Simulation summary

PBEsol gives Si: the Si(001) surface with 1 Al and 2 O added, structure 059077 an energy relative to the starting structure of -1.19 eV.